First-principles data

Formula	Space group	System	Functional	Result
AuCu3Sn4	P2/m	-0.8% biaxial strain in the (001) plane	PBE	computed band gap Eg 0.0 eV
V3MoO6	R3	-	LDA	total magnetic moment per atom 0.3 Bohr magnetons per atom